Calculated properties

[DFT (r2SCAN)] NaLiBa₂Nb₄O₁₂ in I4/mmm, no. 139: unit cell dimension a = 8.031 Å, unit-cell parameter c = 8.063 Å, ρ_calc = 5.544 g/cm³, average nearest-neighbor distance = 2.161 Å